First-principles data

LaTaN₂O (Pmc2₁) was studied in PBE0, where its calculated widest gap near the Fermi level equals 2.679 eV and its calculated gap between filled and empty levels equals 2.679 eV. As measured, LaTaN2O (phase not stated) has an optical gap of 2.0 eV (powder, diffuse reflectance onset).
A neutral Y vacancy (V_Y) (site 4 of 4) in Y₆ScInN₈ (P2/m) (32-atom cell, from the pure elements) was studied in hybrid DFT (HSE06) (remark: doubtful: it includes the strain energy of another functional's geometry), where its defect formation energy equals 10.40 eV.
A neutral In vacancy (V_In) in Mg₃La₃AuIn₂ (P31m) (27-atom cell, from the pure elements) was studied in r²SCAN+SOC, where its defect formation energy equals 2.03 eV.
Within hybrid DFT (HSE06), Sn₄Ge₄SeSTe₆ (P1̄) is found to have an energy of formation of -0.15 eV per atom.
CdZnSn₂As₄ (I4̄) was studied in PET-MAD-S 1.6 (machine-learned potential), where its elastic constant C44 equals 37.11 GPa, its Poisson's ratio (Hill average) equals 0.291, its longitudinal speed of sound in a polycrystal equals 4.069 km/s, its transverse speed of sound in a polycrystal equals 2.208 km/s and its elastic Debye temperature equals 245.1 K.
Within rVV10, an Au-on-Hf substitution (Au_Hf) in CdI2-type HfS₂ (1 in 9) (remark: doubtful) is found to have a calculated widest gap near the Fermi level of 0.305 eV. As measured, undoped HfS2 (P-3m1) has a band gap of 1.96 eV.
An Al-on-Sn substitution (Al_Sn) in Hf₂SnS₃Se₃ (P3m1) (1 in 4) was studied in HISS, where its calculated widest gap near the Fermi level equals 1.050 eV and its calculated gap between filled and empty levels equals 0.000 eV.
Within DFT (r2SCAN), HgZn₂S₃ (P2₁) is found to have a lattice constant a of 3.898 Å, a lattice constant b of 6.399 Å and a lattice constant c of 10.53 Å.
An Ir-on-Co substitution (Ir_Co) (site 1 of 2) in Ca₃Co₂O₆ (R3̄c) (1 in 8) was studied in PBEsol+DMFT, where its largest lasting moment of a d shell in the paramagnet equals 2.795 μB and its largest instantaneous moment of a d shell equals 2.832 μB.
YB₂C (100) (Pbam) (10.0 Å film) was studied in HSE12s (remark: doubtful: it includes the strain energy of another functional's geometry), where its surface energy equals 2.60 J/m².
Within DFT (LDA), Rb₂MgSnTe₄ (I4̄2m) is found to have an energy of formation of -0.76 eV per atom.
Within DFT (PBEsol), Sc₅ZrIn₄ (P4/mmm) is found to have an energy of formation of -0.41 eV per atom.